Calculated properties

With r²SCAN, we obtain for rhombohedral EuNi₆S₈ [R3̄] a normalized volume derivative of the magnetic moment, (V/M)(dM/dV) of 0.24 and a bulk modulus of 62.9 GPa.